## trigonal Zr2In9 in P-3, neutral vacant zirconium site, 33-atom cell
mBEEF results
mean density of states in a window of roughly ±0.4 eV centred on EF: 0.395 states/eV per atom